r²SCAN ΔSCF on r²SCAN+rVV10 geometries gives a surface Ir atom (bonded to 9 Ir, and to C of the adsorbate; 1.1 Å below the adsorbate-free surface's top heavy atom) beside intact adsorbed Ru(EtCp)2 on Ir(111) with one fcc-bound O atom per four top-layer Ir atoms (2×2 periodicity) (surface concentration Γ = 0.98 nm⁻²) (remark: its lab check passed, but had no case like this; partly dissociated, with a bond stretched by over 18%) an Ir 4f7/2 core-level binding energy relative to E_F (calibrated against one experimental peak) of 60.48 eV, an Ir 4f7/2 chemical shift referenced to the substrate's own Ir 4f7/2 line of -0.33 eV, an Ir 4f7/2 CLS in the initial-state approximation, relative to the substrate peak of -0.51 eV and a final-state (screening) contribution to the Ir 4f7/2 binding energy shift from the substrate line of 0.18 eV.